Task: estimate the r²SCAN result for Ba3Ru2O7 in I4/mmm.
Answer: E<sub>form</sub> -2.19 eV atom⁻¹

Task: estimate the r²SCAN result for NaCN in R3m.
Answer: E<sub>form</sub> -0.20 eV atom⁻¹
In experiments on NaCN (Fm-3m), the formation enthalpy is -89.79 kJ/mol (298 K).

Task: estimate the r2SCAN+rVV10 result for La2I in P63/mmc (no spin).
Answer: E<sub>form</sub> -0.76 eV atom⁻¹

Task: estimate the r2SCAN+rVV10 result for BaCa3As2O in I4mm.
Answer: E<sub>form</sub> -1.98 eV atom⁻¹

Task: estimate the r2SCAN+rVV10 result for As1 Eu3 I3 in I4<sub>1</sub>32.
Answer: E<sub>form</sub> -1.78 eV atom⁻¹

Task: estimate the r2SCANh result for Sr2Lu2O5 in Cmcm.
Answer: E<sub>form</sub> -3.44 eV atom⁻¹

Q: What does r²SCAN give for NaLiBa2F6 in Fm-3m?
A: The E<sub>form</sub> is -3.70 eV atom⁻¹.

Task: estimate the r²SCAN result for Ba3 Ge15 Si8 in R3c.
Answer: E<sub>form</sub> -0.10 eV atom⁻¹